Simulation summary

MN12-SX run on CsGaTe2 (space group Ama2) finished: calculated band gap E_g = 1.97 eV
HSE06 run on Pb5CdSeTe5 (space group P3m1), under biaxial strain of -2.4% in the (0001) plane, other dimensions fixed finished: calculated band gap E_g = 0.76 eV
TASK run on InAl3BN5 (space group R3m) finished: calculated band gap E_g = 1.98 eV
mTASK run on Cs2InSb (space group P21/m), +1% [010] uniaxial strain, lateral dimensions fixed finished: calculated band gap E_g = 1.07 eV
LC-ωPBE run on PbCd2SeTe2 (space group P3m1) finished: calculated band gap E_g = 5.05 eV
mTASK run on Cs4Ag2AsBi (space group Amm2) finished: calculated band gap E_g = 2.32 eV
LDA (VWN) run on CrIr2Ge (space group Fm-3m) finished: calculated band gap E_g = 0.00 eV
r²SCAN run on MnP-type WP, +1.5% [010] uniaxial strain, lateral dimensions fixed finished: calculated band gap E_g = 0.00 eV; vs measured: unstrained WP (B31, Pnma): band gap = 0 eV (a metal, no gap)
HSE06 run on RhNiCu2Al4 (space group Amm2) finished: calculated band gap E_g = 0.00 eV
r²SCAN run on Au8Zn2Al (space group C2/m), (100) in-plane biaxial strain of -1% finished: calculated band gap E_g = 0.00 eV
rev-vdW-DF2 run on Hf2Pt3Ru3 (space group Pmmm) finished: calculated band gap E_g = 0.00 eV
r²SCAN run on L10 AuCu, +1.6% [110] uniaxial strain, lateral dimensions fixed finished: calculated band gap E_g = 0.00 eV
HSEsol run on AuTlI4 (space group C2/m), at 2 GPa finished: calculated band gap E_g = 0.63 eV
v2-sregTM run on TiPt2SSe5 (space group P3m1), under biaxial strain of +3% in the (0001) plane, other dimensions fixed finished: calculated band gap E_g = 0.00 eV
HSE06 run on CsYbF3 (space group Pm-3m) (remark: 4f levels left out) finished: calculated band gap E_g = 9.47 eV
HSE06+D3(BJ) run on C14H8CuP6O2 (space group P-1), at 3 GPa finished: calculated band gap E_g = 0.00 eV